Crystal; Symmetry; Case; Method; Remark; Result
MgRu2Al3(101) surface; #123; 11.7-Å-thick slab; SG4; -; work function 3.86 eV
Mg4La2NiAu; #38; -; GGA-PBEsol; without LO-TO splitting; maximum zone-center phonon frequency (no LO-TO splitting) 262 cm⁻¹
W6CoNi3Al6; P-6; -; GGA-PBEsol; -; DOS within ~0.4 eV of EF 0.805 states/eV per atom
ordered Ta0.5Nb0.5W(110) surface; #225; 9.1-Å-thick slab; HISS; -; calculated E_gap 0.00 eV
CaCo2BP; I4mm; (100) surface, 3.6 Å film; LDA; -; DOS within ~0.2 eV of EF 1.097 states/eV per atom
Cs2PdAuO4; Amm2; -; r²SCAN; -; DOS within ~0.4 eV of EF 0.548 states/eV per atom
CdSnO3(010) surface; #11; 8.1-Å-thick slab; LDA; -; electron affinity 5.25 eV
CoPdAs6; #12; -; LDA; -; DOS within ~0.4 eV of EF 0.429 states/eV per atom
Pd3Se2; #146; substitutional P on the Se site (P_Se), sublattice concentration 1/14; GGA-PBEsol; -; substitutional energy -0.24 eV
InNiGe(110) surface; #216; 10.4-Å-thick slab; LDA; -; work function 4.67 eV
Fr2AlSb2; #15; substitutional Cd on the Al site (Cd_Al), sublattice concentration 1/6; r²SCAN; doubtful: the average over energy may be far from the value at the Fermi level itself, and can even change the other way; DOS within ~0.4 eV of EF 0.829 states/eV per atom
CaCuBi; -; (110) film, about 9 Å thick; GGA-PBEsol; -; calculated E_gap 0.00 eV
rutile VO2; #136; substitutional Lu on the vanadium site (Lu_V), sublattice concentration 1/8; GGA-PBEsol; -; "DOS within ~0.4 eV of EF 0.465 states/eV per atom; spin polarization near the Fermi level 69.56 %; net magnetic moment of the simulation cell (spin only) 6 μ_B; largest on-site spin moment 0.836 μ_B"
Sc2InAl2N5; #44; neutral Sc antisite on the Al site (Sc_Al) (site 1 of 2), calculated in a cell of 50 atoms; r²SCAN; -; "calculated max. energy gap near EF 1.697 eV; calculated ε(lowest unoccupied) − ε(highest occupied) 1.697 eV"
MgCu5; #155; -; GGA-PBEsol; -; E_form -0.01 eV/atom
ScZrPtPd; #216; -; PET-OMAD-S (machine-learned potential); -; "VRH shear modulus G 25.62 GPa; Young's modulus (Voigt–Reuss–Hill average) 72.55 GPa; elastic constant C11 166.8 GPa; elastic constant C12 132.1 GPa; elastic constant C44 33.25 GPa; Poisson's ratio from the Hill-averaged bulk and shear moduli 0.416"
Te3Se8IO3; #1; distant pair; PBE0; -; "calculated max. energy gap near EF 1.785 eV; calculated ε(lowest unoccupied) − ε(highest occupied) 1.785 eV"
Ta3TiV4Si4; #107; -; MS1; -; calculated E_gap 0.00 eV
FeNi6Ge; P4/mmm; Pt substituting for Fe, 1 in 4; GGA-PBEsol; -; substitutional energy 0.36 eV
Ta2NbWS8; #187; neutral H in an interstitial position (H_i), calculated in a cell of 36 atoms; r2SCAN+D3(BJ); -; greatest distance moved by any host atom 0.047 angstrom
CaAg2S2; #164; substitutional Hg on the Ag site (Hg_Ag), sublattice concentration 1/18; optB86b-vdW; -; calculated ε(lowest unoccupied) − ε(highest occupied) 0.000 eV
SrIrPdGa2(100) surface; #129; 8.7-Å-thick slab; r²SCAN; doubtful; DOS within ~0.2 eV of EF 0.427 states/eV per atom
W2Mo2RuRhCo10; #44; -; PET-OMat-S (machine-learned potential); -; volume 12.0 A^3/atom
KInH(11-20) surface; #166; 7.6-Å-thick slab; PET-MAD-S 1.6 (machine-learned potential); -; surface energy 0.43 J m⁻²
MgTlO6I; #149; neutral native Mg interstitial (Mg_i), 27-atom host supercell, chemical potentials taken from the elemental phases; r²SCAN; -; formation energy E_f -3.05 eV
HfH2Se2(110) surface; #12; 13.2-Å-thick slab; r2SCAN+SOC; doubtful: it includes the strain energy of another functional's geometry; surface energy 0.36 J m⁻²
CaPd3S4; Pm-3n; neutral Ca vacancy, 32-atom cell; LAK; doubtful: the moment doesn't fit the electron count, so bands are partly filled on this k-mesh; "net magnetic moment of the simulation cell (spin only) 1.343 μ_B; largest on-site spin moment 0.066 μ_B"
Y2ZnMnO6; #12; neutral native O interstitial (O_i), 40-atom host supercell, chemical potentials taken from the elemental phases; MS-PBEl; doubtful: it includes the strain energy of another functional's geometry; formation energy E_f 3.23 eV
Ag2MnGeS4; I-4; -; HSE; -; "calculated max. energy gap near EF 2.319 eV; calculated ε(lowest unoccupied) − ε(highest occupied) 2.319 eV; largest on-site spin moment 4.416 μ_B"
Be3Mn4Si3O12S; P-43n; -; TASK; not the ground state; calculated E_gap 4.27 eV
In3Al2PSb4; R3m; (11-20) surface, 4.4 Å film; GGA-PBEsol; -; electron affinity 3.72 eV
CaWO4; P2/c; (010) surface, 11.5 Å film; HSE; -; valence band maximum below the vacuum level 8.26 eV